First-principles data

a-SiO2 with a surface OH coverage of 4.1 per nm², reaction AsH3 → AsH2* + H* (with the H going to the surface's O, opening one of the surface's Si-O bonds), 1.45 nm² surface unit cell, gas-phase pressure of 10 Pa; transition-state theory on r2SCAN+rVV10 (remark: this method missed its lab check on sticking probabilities; one patch of a glass that a learned potential made; the slab has a lower form); Arrhenius activation energy of the reaction from the adsorbed state (250 °C) 2.18 eV; log10 of the prefactor of the reaction from the adsorbed state in s⁻¹ (250 °C) 12.0; log10 of the rate constant of the reaction from the adsorbed state in s⁻¹ (250 °C) -9.0; log10 of the reverse rate constant in s⁻¹ (250 °C) 2.2; log10 of the forward rate per site in s⁻¹, ignoring the reverse reaction (250 °C) -16.3
a-Si3N4 surface bearing 4.3 NH2 groups and 4.3 NH groups per nm², reaction N-H* + SiMe2Cl2 → N-SiMe2Cl* + HCl (SiMe2Cl2 = dichlorodimethylsilane), 1.16 nm² surface unit cell, gas-phase pressure of 10 Pa; transition-state theory on HSE06-D3(BJ)//r2SCAN+rVV10 (remark: r2SCAN+rVV10 missed its lab check on sticking probabilities; its edge-sharing tetrahedra may be unusually reactive; one patch of a glass that a learned potential made; the slab has a lower form); Arrhenius activation energy of the reaction from the adsorbed state (250 °C) 0.66 eV; log10 of the rate constant of the reaction from the adsorbed state in s⁻¹ (250 °C) 6.1; log10 of the reaction probability per collision (250 °C) -4.9
W (110), bare, reaction HfCp(NMe2)3 → C11H22HfN3* + H* (by C-H scission; HfCp(NMe2)3 = (cyclopentadienyl)tris(dimethylamido)hafnium) at a full inhibitor layer of trimethoxy(phenyl)silane (bound by SiPh(OMe)3 → SiC9H13O3* + ½ H2; 1.3 per nm²), less one molecule per cell,, 1.48 nm² surface unit cell, gas-phase pressure of 10 Pa; transition-state theory on rev-vdW-DF2//r2SCAN+rVV10 (remark: not checked against measurements; an unconfirmed saddle; with estimated vibrations); Arrhenius activation energy of the reaction from the adsorbed state (250 °C) 0.40 eV; log10 of the rate constant of the reaction from the adsorbed state in s⁻¹ (250 °C) 9.2; log10 of the reaction probability per collision (250 °C) -0.6
bare Ru(0001), reaction RuO4 → RuO3* + O* at a full inhibitor layer of thiophene (bound by thiophene → C4H4S*; 2.5 per nm²), 1.57 nm² cell, gas at 10 Pa; transition-state theory on r2SCAN+rVV10 (remark: not checked against measurements; an unconfirmed saddle; with estimated vibrations); Arrhenius activation energy of the reaction from the adsorbed state (250 °C) 0.41 eV; log10 of the prefactor of the reaction from the adsorbed state in s⁻¹ (250 °C) 13.2; log10 of the rate constant of the reaction from the adsorbed state in s⁻¹ (250 °C) 9.2; log10 of the reaction probability per collision (250 °C) 0.0
a-Al2O3 with a surface OH coverage of 7.2 per nm², reaction O-H* + GeCl4 → O-GeCl3* + HCl, 1.11 nm² surface unit cell, gas-phase pressure of 10 Pa; transition-state theory on ωB97M-V//r2SCAN+rVV10 (remark: r2SCAN+rVV10 missed its lab check on sticking probabilities; includes a surface proton's move; one patch of a glass that a learned potential made; the slab has a lower form); Arrhenius activation energy of the reaction from the adsorbed state (250 °C) 0.28 eV; log10 of the rate constant of the reaction from the adsorbed state in s⁻¹ (250 °C) 9.8
bare TiN(100), reaction Mo(NMe2)4 → C8H23MoN4* + H* (by C-H scission, on the surface's metal atoms; Mo(NMe2)4 = tetrakis(dimethylamido)molybdenum) at a full inhibitor layer of acetic acid (bound by AcOH → C2H3O2* + ½ H2; 5.6 per nm²), 1.78 nm² cell, gas at 10 Pa; transition-state theory on rev-vdW-DF2//r2SCAN+rVV10 (remark: not checked against measurements; from a constrained structure, not a true saddle; its electronic state is in doubt; with estimated vibrations); Arrhenius activation energy of the reaction from the adsorbed state (250 °C) 3.34 eV; log10 of the rate constant of the reaction from the adsorbed state in s⁻¹ (250 °C) -24.2